crystal  symmetry  case  method  remark  result
Ti₂Mo₃  C2/m  -  r2SCAN+rVV10  -  density of states N(E) averaged over approximately EF ± 0.2 eV 1.009 states/eV per atom
HfTiTaPd(110) slab  P4mm  11.4 Å film  hybrid DFT (HSE06)  -  density of states N(E) averaged over approximately EF ± 0.2 eV 0.749 states/eV per atom
H₂V₂O₅  C2/m  -  DFT (PBEsol)  -  density of states N(E) averaged over approximately EF ± 0.2 eV 0.290 states/eV per atom; spin polarization near the Fermi level 92.12 %; maximum atom-resolved spin moment 0.794 μB
LaTi₂Ga₄  -  film, in (100) orientation,, about 14 Å thick (on the ordered crystal's own axes)  hybrid DFT (HSE06)  -  density of states N(E) averaged over approximately EF ± 0.2 eV 0.740 states/eV per atom
Pt₄NiAg(110) slab  P4/mmm  5.8 Å film  BEEF-vdW  -  density of states N(E) averaged over approximately EF ± 0.2 eV 1.428 states/eV per atom; spin polarization near the Fermi level -23.98 %; maximum atom-resolved spin moment 0.702 μB
CaCuBi(101̄0) slab  P6̄2m  6.2 Å film  r2SCAN+D3(BJ)-ATM  doubtful  density of states N(E) averaged over approximately EF ± 0.2 eV 0.043 states/eV per atom
Ru₂Al₃(110) slab  I4/mmm  4.3 Å film  DFT (PBEsol)  -  density of states N(E) averaged over approximately EF ± 0.2 eV 1.041 states/eV per atom
ZrTi₂C₃(110) slab  I4/mmm  8.9 Å film  BEEF-vdW  -  density of states N(E) averaged over approximately EF ± 0.2 eV 0.187 states/eV per atom
Au₃SnSb₂(100) slab  I4/mmm  8.0 Å film  hybrid DFT (HSE06)  doubtful  density of states N(E) averaged over approximately EF ± 0.2 eV 0.348 states/eV per atom
Nb₂Co(101) slab  I4/mcm  5.7 Å film  HISS+SOC  -  density of states N(E) averaged over approximately EF ± 0.2 eV 0.741 states/eV per atom
Ca₂AlF₈  -  film, in (100) orientation,, about 13 Å thick (on the ordered crystal's own axes), with Sr for the outermost Ca  DFT (r2SCAN)  -  density of states N(E) averaged over approximately EF ± 0.2 eV 0.984 states/eV per atom
Mn8Co  I4/mmm  (100) surface, 11.0 Å film  DFT (PBEsol)  doubtful: the cells may be in different spin or electronic states, so their differences needn't come from the stated change  density of states N(E) averaged over approximately EF ± 0.2 eV 1.077 states/eV per atom
WRu₂Ga(110) slab  P4/mmm  6.3 Å film  DFT (PBEsol)  -  density of states N(E) averaged over approximately EF ± 0.2 eV 0.883 states/eV per atom
Ti₃Ni₂Si₄(001) slab  C2/m  13.6 Å film  v2-sregTM  -  density of states N(E) averaged over approximately EF ± 0.2 eV 0.590 states/eV per atom
rock-salt YSb  Fm-3m  (001) surface, 9.2 Å film  DFT (r2SCAN)  -  density of states N(E) averaged over approximately EF ± 0.2 eV 0.088 states/eV per atom
ScZrSnC(112̄0) slab  P6₃mc  5.0 Å film  hybrid DFT (HSE06)  -  density of states N(E) averaged over approximately EF ± 0.2 eV 0.490 states/eV per atom
ordered Y₂Si₀.₅Ge₀.₅S(100) slab  I4̄m2  5.6 Å film  DFT (r2SCAN)  -  density of states N(E) averaged over approximately EF ± 0.2 eV 0.050 states/eV per atom
Sr₂NiCuP₂(112̄0) slab  P6̄m2  9.9 Å film  DFT (PBEsol)  -  density of states N(E) averaged over approximately EF ± 0.2 eV 0.500 states/eV per atom
Ti₃Ir₂In₃  P6̄2m  -  BEEF-vdW  -  density of states N(E) averaged over approximately EF ± 0.2 eV 0.448 states/eV per atom
Pd₂In(010) slab  Pnma  4.2 Å film  r2SCAN+SOC  doubtful: the cells may differ in a second way, such as a distortion that only some of them made, so their differences needn't come from the stated change  density of states N(E) averaged over approximately EF ± 0.2 eV 0.454 states/eV per atom
YPdBC(100) slab  P4/nmm  7.4 Å film  DFT (r2SCAN)  -  density of states N(E) averaged over approximately EF ± 0.2 eV 0.249 states/eV per atom
Sc₅CO₅(100) slab  C2/m  14.2 Å film  DFT (r2SCAN)  -  density of states N(E) averaged over approximately EF ± 0.2 eV 0.367 states/eV per atom
NbPdGa(110) slab  I4mm  10.2 Å film  DFT (PBEsol)  -  density of states N(E) averaged over approximately EF ± 0.2 eV 0.593 states/eV per atom
MgRuGa  -  (110) film, about 14 Å thick, with In for the outermost Ga  DFT (r2SCAN)  -  density of states N(E) averaged over approximately EF ± 0.2 eV 0.536 states/eV per atom
IrSn2  -  (311) film, about 8 Å thick, with Pb for the outermost Sn  BEEF-vdW  -  density of states N(E) averaged over approximately EF ± 0.2 eV 0.646 states/eV per atom
BaY₃Ru  -  film, in (001) orientation,, about 13 Å thick (on the ordered crystal's own axes), with La for the outermost Ba  DFT (r2SCAN)  -  density of states N(E) averaged over approximately EF ± 0.2 eV 0.837 states/eV per atom; spin polarization near the Fermi level 15.38 %; maximum atom-resolved spin moment 0.759 μB
Pd₂Al(100) slab  Pnma  8.1 Å film  hybrid DFT (HSE06)  -  density of states N(E) averaged over approximately EF ± 0.2 eV 0.318 states/eV per atom
Hf₆GaBi₂(101̄0) slab  P6̄2m  19.7 Å film  r2SCAN+SOC  -  density of states N(E) averaged over approximately EF ± 0.2 eV 0.671 states/eV per atom
AgAuS₂(010) slab  C2/m  7.2 Å film  DFT (PBEsol)  -  density of states N(E) averaged over approximately EF ± 0.2 eV 0.393 states/eV per atom
Hf₃Mn₂Ir(101) slab  P4/mmm  12.0 Å film  hybrid DFT (HSE06)  -  density of states N(E) averaged over approximately EF ± 0.2 eV 0.228 states/eV per atom; spin polarization near the Fermi level 22.28 %; maximum atom-resolved spin moment 4.453 μB
WPt₂Cu(110) slab  P4/mmm  7.8 Å film  DFT (PBEsol)  -  density of states N(E) averaged over approximately EF ± 0.2 eV 0.693 states/eV per atom
NiTe  R3m  freestanding sheet, 2 layers  r2SCAN+D3(BJ)  -  density of states N(E) averaged over approximately EF ± 0.2 eV 0.724 states/eV per atom